Calculated properties

r²SCAN run on Cu₃As (Pm3̄m) finished: energy of the cheapest swap of two unlike atoms = 1.08 eV
r²SCAN run on Li5GaGe2O8 (P21) finished: energy of the cheapest swap of two unlike atoms = 0.17 eV
r²SCAN run on Mg3Mn4Si4 (Immm), elements: metals finished: energy of the cheapest swap of two unlike atoms = 0.67 eV
r²SCAN+rVV10 run on CuV₂Te₄ (Pm) (remark: another defect is cheaper) finished: energy of the cheapest swap of two unlike atoms = 1.58 eV
r²SCAN run on Co₄Al₃Si (P4/mmm) finished: energy of the cheapest swap of two unlike atoms = -0.24 eV
r²SCAN run on Mg₃GaN (Pm3̄m) finished: energy of the cheapest swap of two unlike atoms = 2.25 eV
r²SCAN run on NbCo₂B₄ (Immm) (remark: another defect is cheaper) finished: energy of the cheapest swap of two unlike atoms = 3.85 eV
r²SCAN run on BiCu3S4 (I-42m) finished: energy of the cheapest swap of two unlike atoms = 0.78 eV
r²SCAN+rVV10 run on AgCd2InSe4 (I-42m) finished: energy of the cheapest swap of two unlike atoms = 0.24 eV
r²SCAN+rVV10 run on Cd₃Zn₂TeSe₄ (Imm2) finished: energy of the cheapest swap of two unlike atoms = -0.05 eV
r²SCAN run on Ti₂TcFe (Fm3̄m) finished: energy of the cheapest swap of two unlike atoms = 0.10 eV
r²SCAN+rVV10 run on BiScS3 (R3c) finished: energy of the cheapest swap of two unlike atoms = 0.53 eV
r²SCAN+rVV10 run on beta-CsBiS₂ (P2₁/c) finished: energy of the cheapest swap of two unlike atoms = 1.81 eV
r²SCAN run on ZrTi₂Co₃ (P4/mmm) finished: energy of the cheapest swap of two unlike atoms = 0.21 eV
r²SCAN run on LiBaN (Pnma) finished: energy of the cheapest swap of two unlike atoms = 1.42 eV
r²SCAN run on FeRh₄Si₂ (R3̄m) finished: energy of the cheapest swap of two unlike atoms = 1.20 eV
r²SCAN+U run on CaFeO(AsO₄) (P2₁2₁2₁) finished: energy of the cheapest swap of two unlike atoms = 1.90 eV
r²SCAN run on Y₃Mg₃N (Fd3̄m) finished: energy of the cheapest swap of two unlike atoms = 2.48 eV
r²SCAN run on Fe₃Al₈ (C2/c) finished: energy of the cheapest swap of two unlike atoms = 1.38 eV
r²SCAN run on half-Heusler ScNiSb, elements: metals (remark: another defect is cheaper) finished: energy of the cheapest swap of two unlike atoms = 6.48 eV
r²SCAN run on Fe₃Ni₃P₂ (C2) finished: energy of the cheapest swap of two unlike atoms = 0.04 eV
r²SCAN run on BaMg₄Ge₂ (P4₂/mnm) finished: energy of the cheapest swap of two unlike atoms = 1.90 eV
r²SCAN+rVV10 run on Ag₂InGaTe₄ (I4̄) finished: energy of the cheapest swap of two unlike atoms = 0.04 eV
r²SCAN run on Tb₆FeBi₂ (P6̄2m) finished: energy of the cheapest swap of two unlike atoms = 1.42 eV